First-principles data

Er-doped polar orthorhombic HfO2 (Pca2₁) with Er on 6.25% of cation sites and charge-compensating vacancies on 1.56% of O sites (film orientation (111), biaxial strain 0%, alloy model: one Hf30Er2O63 SQS, domain state: single, tensor axes: 1 = long axis, 3 = P direction from the fluorite reference) was studied in r2SCAN+rVV10 (remark: not checked against measurements), where its elastic constant C11 equals 391 GPa, its elastic constant C22 equals 399 GPa, its elastic constant C33 equals 395 GPa, its elastic constant C23 equals 131 GPa, its elastic constant C13 equals 119 GPa and its elastic constant C12 equals 155 GPa. Within PBE0-D3(BJ)//ωB97X-D3(BJ), the InH2⁻ + H2O⁺ ion-pair channel of gas-phase InH2(OH2) under electron impact (remark: not checked against measurements) is found to have a thermochemical threshold energy at 0 K of 11.42 eV. Within vdW-DF2, adsorption of In(acac)3 on bare Cu(111) (coverage 0.67 per nm², reacted: split into InC10H14O4 (on Cu) and C5H7O2 (on Cu), 2 In-O bonds opened) (remark: the same calculation in r2SCAN+rVV10 missed its lab check; other products may be lower) is found to have a reactive adsorption energy from the gas (negative if exothermic) of -1.24 eV. polar o-HfO2 co-doped on the cation sublattice with Al (12.5%) and Nb (12.5%) (at zero stress, one Hf24Al4Nb4O64 SQS realization, spatially uniform switching, roles of polar and spacer layers exchanged) was studied in r2SCAN+rVV10 (remark: not checked against measurements), where its switching barrier equals 19.5 meV per formula unit, its energy of the reversed state relative to the start, with the dopants left in place equals 7.9 meV per formula unit and its spontaneous polarization (half the charge switched along c) equals 36.8 μC/cm².